First-principles data

| Crystal | Symmetry | Theory | Remark | E_form [eV/atom] | observed |
|---|---|---|---|---|---|
| CaHfN2 | I41/amd | RPA@r2SCAN | - | -1.6 | - |
| Sr3TiSiO7 | I4mm | HSE | - | -3.0 | - |
| K5AgAs2 | R-3m, #166 | PET-OMat-S+D3(BJ) (machine-learned potential) | - | -0.4 | - |
| Ir3Au | I4/mmm, #139 | OFR2 | - | 0.3 | - |
| CuMn3Ag2 | Pm, #6 | r²SCAN | - | 0.0 | - |
| Ba2Sc2O5 | C2/m, #12 | LDA | doubtful: it includes the strain energy of another functional's geometry | -3.4 | - |
| Pb2LaBiO6 | C2/m, #12 | SevenNet-0 (machine-learned potential) | - | -1.6 | - |
| zinc-blende WC | - | HSE | doubtful: it includes the strain energy of another functional's geometry | 0.6 | WC (simple hexagonal metal sublattice, P-6m2): formation enthalpy = -41 kJ/mol, or -0.21 eV/atom (298 K) |